Calculated properties

CH₃-terminated α-cristobalite SiO₂(101) (4.9 Si-CH₃/nm²), Ru atom (in O4Ru; bonded to 4 O) of reacted RuO4 (turned into CH3O4Ru (with CH3 from the slab, on Si)), coverage 0.61 per nm² / r2SCAN on r2SCAN+rVV10 geometries (remark: other products may be lower; less sure, as electrons probably drifted into a level that the hole pulls down) / q_Bader(Ru) with the core hole (hole charge included) 1.51 e / ΔN_Bader of the adsorbate (core-hole state minus ground state, overestimates charge transfer) 0.43
HF-covered rutile GeO₂(110) (2.8 HF/nm², initially bare), reaction HF(g) → HF(surface, split or whole), 1.07 nm² cell / (RPA+rSE)@PBEsol//r2SCAN+rVV10 (remark: not checked against measurements; sensitive to the slab's thickness) / avg. reaction energy, zero to current coverage -1.72 eV
amorphous Ga-Zn mixed oxide with a molar Ga-to-Zn ratio of 1:1, O atom (neighbours Ga at 1.83 Å (which has 4 O), Zn at 1.90 Å (3 O), Zn at 1.96 Å (4 O)), defect-free, quenched sample 5, 1 eV broadening, energy scale calibrated to ZnO's measured peak / r2SCAN with half a core hole (remark: such values missed their lab check; a learned potential made the glass) / rising-edge energy at 0.25 Mb in the O K-edge absorption spectrum 532.01 eV / center of mass of the O K-edge XAS spectrum between 528 and 548 eV 538.65 eV / location of the 1st of 2 maxima in the O K-edge absorption cross-section 534.5 eV / energy position of oxygen K-edge XANES peak 2 of 2 537.7 eV
surface reaction CH₃OH_ads → CH₂OH_ads + H_ads on Ru(0001) with 5.9 × 10¹⁴ cm⁻² of preadsorbed CO, 1.02 nm² cell / harmonic transition-state theory on optB88-vdW//rev-vdW-DF2 (remark: the same calculation in rev-vdW-DF2 missed its lab check on clean surfaces' barriers) / log10 of the rate constant of the forward reaction in s⁻¹ at 200 °C 4.0 / log10 of the rate constant of the forward reaction in s⁻¹ at 300 °C 5.4 / log10 of the rate constant of the forward reaction in s⁻¹ at 400 °C 6.4 / log10 of the reverse rate coefficient in s⁻¹ per surface site at 300 °C, for unit coverages of the reacting species 6.2
bixbyite indium oxide, Ga_In–N_O center, charge +1, on the In site with 6 O at 2.13 to 2.23 Å, atom: N with 1 O at 1.56 Å, 1 Ga at 1.92 Å and 2 In at 2.36 to 2.38 Å, part of the defect / r2SCAN / ground-state Bader charge of N -0.91 e
the gas-phase dissociative electron attachment e⁻ + SiMe3(hfac) → SiMe3⁻ + hfac, hfac: hexafluoroacetylacetonato / r2SCAN-D4//ωB97X-D3(BJ) (remark: not checked against measurements) / minimum energy thermochemically required for the reaction at 0 K 3.67 eV
antiparallel bilayer of ZnCl₂ with the CdI₂ structure on top of GaS, stacking sequence AbbA AcB, sites lettered from the bottom, anions in capitals, strained to a common lattice / rev-vdW-DF2 (remark: not checked against measurements) / total energy minus that of the AbbA BaC structure 51.64 meV per unit cell / vdW gap d_vdW (atomic plane to atomic plane) 3.673 Å / electrostatic potential difference (vacuum above minus vacuum below) 32.6 mV
mono-F-terminated Si(100)-(2×1) (one F bonded to each dimer atom), etch step (*Si)SiF3 + Br(g) → *Si• + SiBrF3(g) (Br• breaking the last Si-Si back bond; once the site has reacted with 2 F2), 1.18 nm² cell / transition-state theory on rev-vdW-DF2//r2SCAN+rVV10 (remark: r2SCAN+rVV10 missed its lab check on barriers; a barrierless path may exist; semilocal DFT tends to lower or remove radicals' barriers; without the halogen atom's spin-orbit coupling) / log10 of the gas-surface reaction rate per open site in s⁻¹ at 1 Torr and 25 °C, gas phase as the initial state 3.5 / log10 of the gas-surface reaction rate per open site in s⁻¹ at 1 Torr and 250 °C, gas phase as the initial state 3.7 / log10 of the gas-surface reaction rate per open site in s⁻¹ at 1 Torr and 600 °C, gas phase as the initial state 3.8